Simulation summary

ordered Hf0.5Zr0.5H2 in C2/m
functional: LDA
electronic density of states near the Fermi level (within about 0.2 eV): 0.199 states/eV per atom

GeMoO6Sr in P312, (11-20)-oriented surface, 10.3 Å slab
functional: HSE06@PBE
computed minimum direct band gap: 4.144 eV

Cl6CsPdRb in F-43m
functional: PBEsol
remark: doubtful
ε_∞ (isotropic average): 3.644
zero-frequency electronic refractive index (directional average): 1.909

ε-Au3In, (0 0 1)-oriented surface, 10.2 Å slab
functional: WC
electronic density of states near the Fermi level (within about 0.2 eV): 0.353 states/eV per atom

ordered Ba0.25Sr0.75SnO3 in P-42m
functional: PW91
remark: doubtful
directionally averaged hole effective mass (harmonic mean): 2.598 m0

Al2CS in R3m, (11-20)-oriented surface, 6.9 Å slab
functional: PBE
VBM depth below vacuum: 4.85 eV

ordered Ge0.75Si0.25 in P63mc, Ge(i)^× center, 32-atom supercell, Ge-rich conditions
functional: MACE-MPA-0 (machine-learned potential)
E_form: 2.50 eV

ordered MoSe1.5Te0.5, atomically thin sheet
functional: GLLB-SC
electron band mass: 0.54 m0